First-principles data

[DFT-PBEsol] CeO2 in Fm-3m, fluorite-type structure, in shear on (001) along [110], other stresses relaxed (remark: past the first instability in r2SCAN): true shear stress τ at γ = 24.5% = 10.9 GPa, true shear stress τ at γ = 28% = 11.1 GPa, true shear stress τ at γ = 31.5% = 11.0 GPa, true shear stress τ at γ = 35% = 10.2 GPa
[ωB97M-V//ωB97X-D3(BJ)] the gas-phase dissociation MnOCl⁺ (rearranged) → MnO⁺ + Cl (remark: not checked against measurements; a ground state's spin is unsure; spin-contaminated): energy of dissociation at 0 K = 2.47 eV
[r2SCAN+rVV10] Si(001)-(2×1):H surface (termination intact outside the sites involved), band of the Ge-Si stretch of SiH3 bonded to Ge (2 modes per cell) at the reacting site after the step Si2H6(g) → SiH3* + SiH3* (at neighbouring atoms of two dimers in one row (bare Ge and bare Ge)), 2.4 nm² surface cell (remark: not checked against measurements; this method's intensities are noisy on Si and Ge, and weak ones by twofold or more; the product may have lower forms): IR intensity per cell from the dynamic dipole normal to the surface = 0.0 km/mol
[ωB97M-V//ωB97X-D3(BJ)] the gas-phase dissociative electron attachment e⁻ + SnHI2 → SnHI + I⁻ (remark: not checked against measurements): 0 K thermochemical limit for the reaction = -1.63 eV
[ωB97M-V//ωB97X-D3(BJ)] gas-phase ion-pair formation e⁻ + HfCp2Br → HfCpBr⁺ + Cp⁻ + e⁻ (remark: not checked against measurements): 0 K thermochemical limit for the reaction = 9.31 eV
[ωB97M-V//ωB97X-D3(BJ)] the gas-phase dissociative ionization e⁻ + BFI2 → BFI⁺ + I + 2 e⁻ (remark: not checked against measurements): 0 K thermochemical limit for the reaction = 10.70 eV
[DFT-PBEsol] 3C-SiC in F-43m: C self-force constant (same in all directions) = 24.3 eV/Å²
[r2SCAN+rVV10] clean Si0.75Ge0.25(001)-2×1, strained to the lattice of Si (−1.0%), reaction PH3(g) → PH2* + H* (dissociative adsorption; PH2 goes to the Si atom and H to the Ge atom) at the two atoms of one dimer (bare Si and bare Ge), 2.36 nm² cell (remark: one random arrangement of the alloy): ΔE_ZPE of the intrinsic activation barrier (adsorbed state → TS) = -0.11 eV, ΔE_ZPE of the TS with respect to the separated reactants = -0.01 eV, ΔZPE_ads before reaction = 0.10 eV, ΔZPE of reaction (separated reactants → product) = 0.05 eV
[r2SCAN+SOC + Boltzmann transport with a constant mean free path] hexagonal YPdPb in P-62m, r2SCAN-optimized geometry (remark: not checked against measurements): Δρ_⊥/ρ_0 (orbital, averaged over three axes, Bλ = 100 T·nm) = 0.84 %, Δρ_⊥/ρ_0 (orbital, averaged over three axes, Bλ = 1000 T·nm) = 38 %, orbital Δρ_∥/ρ_0 averaged over three axes at Bℓ = 100 T·nm = 0.32 %, orbital Δρ_∥/ρ_0 averaged over three axes at Bℓ = 1000 T·nm = 15 %
[ωB97X-D3(BJ)] gaseous POCl3⁺, doublet, cation of: phosphoryl chloride: net atomic charge of phosphorus in the Hirshfeld scheme = 0.47 e, net atomic charge of oxygen in the Hirshfeld scheme = -0.02 e, least positive chlorine partial atomic charge (Hirshfeld) = 0.17 e, maximum Hirshfeld partial charge among the Cl atoms = 0.20 e, P Hirshfeld spin population = 0.04, O Hirshfeld spin population = 0.82
[HSE06 on r2SCAN geometries] amorphous InGaZnO₄, O atom (bonded to 2 In and 1 Ga; 2.98 Å from the defect) at an O vacancy holding one H (charge -1; as H on metal; the missing O was bonded to 2 In and 1 Ga; nearest metals Ga at 2.1 Å, Ga at 2.3 Å, In at 2.6 Å, In at 2.8 Å and In at 3.5 Å) (remark: such values missed their lab check; a learned potential made the glass; it may ionize in a larger cell; metals trap two of the electrons, and in HSE06 such forms are almost never as stable as charge +1): ¹⁷O quadrupolar coupling constant C_Q = 5.38 MHz
[HSE06 ΔSCF] SiO₂ on Si₀.₇₅Ge₀.₂₅(110) pseudomorphic to Si, Si atom (bonded to 4 O at 1.58 to 1.74 Å; 2.3 Å from the defect's centre; 2.4 Å into the amorphous SiO2 from the interface) at interstitial H (charge +1; 1.3 Å into the amorphous SiO2 from the interface) in a stack (remark: atoms' shifts narrowly missed their lab check; one small model of the interface; the frozen core made Si's shifts 12% too large in test molecules; includes this model's interface dipole): Si 2p binding energy shift referenced to the average in the interior of defect-free Si₀.₇₅Ge₀.₂₅ = 4.83 eV